Calculated properties

Within GGA-PBEsol, ordered TiW$_{0.5}$Mo$_{0.5}$Al$_6$ in I4/mmm (at 9 GPa) is found to have an a-axis lattice constant of 5.254 Å, a length of lattice vector c of 16.46 Å, a density ρ of 5.112 g/cm³, an average nearest-neighbor distance of 2.627 Å, a shortest Al–neighbor distance in the first coordination shell of 2.627 Å and a largest Al–ligand distance in the first coordination shell of 2.785 Å.
MgGe$_3$O$_4$ in Amm2 was studied in rev-vdW-DF2, where its harmonic mean of the directional hole effective masses equals 1.474 m0.
NaCl-type SnSb (+0.5% strain applied along the [001] axis) was studied in DFT-LDA (remark: without LO-TO splitting), where its top zone-centre optical mode equals 90 cm-1.
ScBi2TiO6 in R3 (-4.5% biaxial strain in the (0001) plane) was studied in GGA-PBE, where its out-of-plane strain ε$_⊥$ for the (0001) orientation equals 8.517 %.
MoRe$_3$S$_4$Te$_4$ in R3m (+3% (0001) biaxial strain) was studied in r2SCAN meta-GGA (remark: doubtful: it includes the strain energy of another functional's geometry), where its strain energy equals 22.20 meV per atom.
ordered Sn$_{0.5}$Si$_{0.5}$O$_2$ in F$\bar{4}$3m was studied in PBE0, where its calculated E$_g$ (direct) equals 5.418 eV.
Within MACE-MPA-0 (machine-learned potential), GaBi in P6$_3$/mmc (remark: doubtful: it relaxed to a cell whose proportions differ from the given one's by over 8%) is found to have a volume of 27.1 Å3/atom.
Within PET-OMat-S (machine-learned potential), In2Ga3Al3N8 in Pm (Pm order with 67% unlike pairs) is found to have a volume of 12.3 Å3/atom.